Simulation summary

formula, symmetry, case, theory, remark, result, expt.
NaLi2Rh3S6, R-3, -, AM05, -, hole mass (harmonic mean over directions) 1.260 m_e; shear modulus (Hill average) 38.63 GPa; Young's modulus (Hill average) 98.58 GPa; highest zone-centre vibration of the computed cell 366.4 cm⁻¹; energy of mixing from LiRhS2 and NaRhS2 in the P-3m1 structure 14.62 meV/atom; Poisson's ratio (Hill average) 0.276, -
thortveitite-type Sc2Ge2O7, C2/m, "(110) surface, 10.3 Å film", HSE, -, calculated band gap 5.92 eV, -
2H-niobium diselenide, -, -, r2SCAN-L, "doubtful: the average over energy may be far from the value at the Fermi level itself, and can even change the other way", density of states within about 0.4 eV of the Fermi level 0.749 states/eV per atom, -
Cd5Se2Te3, Imm2, "Te_Se⁰, 30-atom cell, chemical potentials of the pure elements", r²SCAN, -, formation energy 0.39 eV, -
Ge4Te3Se, R-3m, -, HSE, doubtful: the gap is so narrow that the bands may be inverted, mean electron effective mass 0.20 m_e, -
BaTeSeS, Pmm2, -, RPA@r2SCAN, -, energy of mixing from BaTeSe2 and BaTeS2 in the P4mm structure 14.36 meV/atom, -
Sb2S3 (antimony trisulfide), P2_1/c, "2D sheet, 2-layer slab", HSE06+D3, -, calculated band gap 2.65 eV, "bulk Sb2S3 (orthorhombic, Pnma): band gap = 1.7 eV (300 K)"
MgZn3Se3Te, P3m1, "neutral Mg interstitial, 32-atom cell, from the pure elements", r2SCAN+SOC, doubtful: it includes the strain energy of another functional's geometry, formation energy 0.93 eV, -